First-principles data

crystal & system & method & remark & result \\
\hline
amorphous SiO2 with 4.1 OH per nm² & reaction O-H* + Ru(EtCp)2 → O-Ru(EtCp)* + EtCpH (Ru(EtCp)2 = bis(ethylcyclopentadienyl)ruthenium) at a full inhibitor layer of butyltrihydroxysilane (bound by Si(nBu)(OH)3 + H* → SiC4H11O2* + H2O; 2.8 per nm²), 1.45 nm² cell, gas at 10 Pa & transition-state theory on optB88-vdW//r2SCAN+rVV10 & not checked against measurements; from a constrained structure, not a true saddle; one patch of a glass that a learned potential made; the slab has a lower form; with estimated vibrations & common logarithm of the net per-site reaction rate in s⁻¹ at 150 °C, competition from other reactions ignored -25.4; common logarithm of the net per-site reaction rate in s⁻¹ at 250 °C, competition from other reactions ignored -21.1; common logarithm of the net per-site reaction rate in s⁻¹ at 350 °C, competition from other reactions ignored -18.2 \\
bare W(110) & reaction Hf(OiPr)4 → C12H27HfO4* + H* (by C-H scission; Hf(OiPr)4 = tetraisopropoxohafnium) at a full inhibitor layer of aniline (bound by aniline → C6H6N* + ½ H2; 2.0 per nm²), 1.48 nm² cell, gas at 10 Pa & transition-state theory on optB88-vdW//r2SCAN+rVV10 & not checked against measurements; assumes that the H is carried off; no path to this product was searched; with estimated vibrations & common logarithm of the net per-site reaction rate in s⁻¹ at 150 °C, competition from other reactions ignored -6.0; common logarithm of the net per-site reaction rate in s⁻¹ at 250 °C, competition from other reactions ignored -2.3; common logarithm of the net per-site reaction rate in s⁻¹ at 350 °C, competition from other reactions ignored -1.9 \\
amorphous Si3N4 with 4.3 NH2 and 4.3 NH per nm² & reaction Ru(tmm)(CO)3 → Ru(tmm)(CO)2* + CO (Ru(tmm)(CO)3 = tricarbonyl(trimethylenemethane)ruthenium) at a full inhibitor layer of butanal (bound by butanal → C4H8O*; 0.9 per nm²), 1.16 nm² cell, gas at 10 Pa & transition-state theory on optB88-vdW//r2SCAN+rVV10 & not checked against measurements; an unconfirmed saddle; its edge-sharing tetrahedra may be unusually reactive; one patch of a glass that a learned potential made; the slab has a lower form; with estimated vibrations & common logarithm of the net per-site reaction rate in s⁻¹ at 150 °C, competition from other reactions ignored -9.2; common logarithm of the net per-site reaction rate in s⁻¹ at 250 °C, competition from other reactions ignored -7.5; common logarithm of the net per-site reaction rate in s⁻¹ at 350 °C, competition from other reactions ignored -6.3 \\
clean (100) surface of TiN & reaction IMe → C5H7N2* + H* (by C-H scission, on the surface's metal atoms; IMe = 1,3-dimethylimidazol-2-ylidene), 1.16 nm² periodic slab, gas held at 10 Pa & transition-state theory on r2SCAN+rVV10 & this method missed its lab check on sticking probabilities; assumes that the H is carried off & common logarithm of the net per-site reaction rate in s⁻¹ at 150 °C, competition from other reactions ignored -3.4; common logarithm of the net per-site reaction rate in s⁻¹ at 250 °C, competition from other reactions ignored -0.4; common logarithm of the net per-site reaction rate in s⁻¹ at 350 °C, competition from other reactions ignored 0.2; common logarithm of the net per-site reaction rate in s⁻¹ at 450 °C, competition from other reactions ignored 0.1 \\
amorphous Al$_{2}$O$_{3}$ surface with an OH density of 7.2 nm⁻² & reaction C6H15OSi* + H* → C6H16OSi at a full inhibitor layer of butyl(dimethylamino)dimethylsilane (bound by SiMe2(nBu)(NMe2) + H* → SiC6H15* + C2H7N; 2.7 per nm²), 1.11 nm² of surface per supercell & transition-state theory on rev-vdW-DF2//r2SCAN+rVV10 & r2SCAN+rVV10 missed its lab check on layers' densities and losses; one patch of a glass that a learned potential made; the slab has a lower form & common logarithm of the net per-site reaction rate in s⁻¹ at 150 °C, competition from other reactions ignored 5.5; common logarithm of the net per-site reaction rate in s⁻¹ at 250 °C, competition from other reactions ignored 8.2; common logarithm of the net per-site reaction rate in s⁻¹ at 350 °C, competition from other reactions ignored 10.0; common logarithm of the net per-site reaction rate in s⁻¹ at 450 °C, competition from other reactions ignored 10.9 \\
bare Ru(0001) & reaction Ru(EtCp)2 → C14H17Ru* + H* (by C-H scission; Ru(EtCp)2 = bis(ethylcyclopentadienyl)ruthenium) at a full inhibitor layer of ethanol (bound by EtOH → C2H5O* + ½ H2; 5.7 per nm²), less one molecule per cell,, 1.57 nm² cell, gas at 10 Pa & transition-state theory on optB88-vdW//r2SCAN+rVV10 & not checked against measurements; an unconfirmed saddle; assumes that the H is carried off; the inhibitors move aside, over an unknown barrier; with estimated vibrations & common logarithm of the net per-site reaction rate in s⁻¹ at 150 °C, competition from other reactions ignored -2.2; common logarithm of the net per-site reaction rate in s⁻¹ at 250 °C, competition from other reactions ignored -2.1; common logarithm of the net per-site reaction rate in s⁻¹ at 350 °C, competition from other reactions ignored -2.0 \\
amorphous HfO$_{2}$ surface with an OH density of 6.7 nm⁻² & reaction O-H* + Hf(OtBu)4 → O-Hf(OtBu)3* + tBuOH (Hf(OtBu)4 = tetrakis(tert-butoxo)hafnium) at a full inhibitor layer of trimethoxy(propyl)silane (bound by Si(nPr)(OMe)3 + H* → SiC5H13O2* + CH4O; 2.5 per nm²), 1.19 nm² periodic slab, gas held at 10 Pa & transition-state theory on ωB97M-V//r2SCAN+rVV10 & not checked against measurements; crowded by its periodic images; from a constrained structure, not a true saddle; one patch of a glass that a learned potential made; the final products' energy is unknown; with estimated vibrations & common logarithm of the net per-site reaction rate in s⁻¹ at 150 °C, competition from other reactions ignored -45.8; common logarithm of the net per-site reaction rate in s⁻¹ at 250 °C, competition from other reactions ignored -38.6; common logarithm of the net per-site reaction rate in s⁻¹ at 350 °C, competition from other reactions ignored -33.8 \\
clean molybdenum (110) surface & reaction GaMe3 → GaMe2* + Me* (GaMe3 = trimethylgallium) at a full inhibitor layer of aniline (bound by aniline → C6H6N* + ½ H2; 2.6 per nm²), less one molecule per cell,, 1.54 nm² periodic slab, gas held at 10 Pa & transition-state theory on optB88-vdW//r2SCAN+rVV10 & not checked against measurements; from a constrained structure, not a true saddle; the product can fall back, so it assumes a further step that takes 1 s; with estimated vibrations & common logarithm of the net per-site reaction rate in s⁻¹ at 150 °C, competition from other reactions ignored 4.3; common logarithm of the net per-site reaction rate in s⁻¹ at 250 °C, competition from other reactions ignored 4.1; common logarithm of the net per-site reaction rate in s⁻¹ at 350 °C, competition from other reactions ignored 2.9 \\
model native oxide of Cu: Cu$_{2}$O(100), bridging OH coverage 5.6 per nm² & reaction O-[C3H9Si]* + Ru(EtCp)2 → O-Ru(EtCp)* + [C3H9Si]EtCp (Ru(EtCp)2 = bis(ethylcyclopentadienyl)ruthenium) at a full inhibitor layer of (dimethylamino)trimethylsilane (bound by SiMe3(NMe2) + H* → SiC3H9* + C2H7N; 2.8 per nm²), less one molecule per cell,, 1.43 nm² periodic slab, gas held at 10 Pa & transition-state theory on HSE06-D3(BJ)//r2SCAN+rVV10 & not checked against measurements; from a constrained structure, not a true saddle; the final products' energy is unknown; with estimated vibrations & common logarithm of the net per-site reaction rate in s⁻¹ at 150 °C, competition from other reactions ignored -56.2; common logarithm of the net per-site reaction rate in s⁻¹ at 250 °C, competition from other reactions ignored -45.7; common logarithm of the net per-site reaction rate in s⁻¹ at 350 °C, competition from other reactions ignored -38.6 \\
clean copper (111) surface & reaction HfCl4 → HfCl3* + Cl* at a full inhibitor layer of trichloro(propyl)silane (bound by Si(nPr)Cl3 → SiC3H7Cl2* + Cl*; 2.0 per nm²), less one molecule per cell,, 1.48 nm² periodic slab, gas held at 10 Pa & transition-state theory on r2SCAN+rVV10 & not checked against measurements; the product can fall back, so it assumes a further step that takes 1 s; with estimated vibrations & common logarithm of the net per-site reaction rate in s⁻¹ at 150 °C, competition from other reactions ignored -0.5; common logarithm of the net per-site reaction rate in s⁻¹ at 250 °C, competition from other reactions ignored -0.3; common logarithm of the net per-site reaction rate in s⁻¹ at 350 °C, competition from other reactions ignored -1.1 \\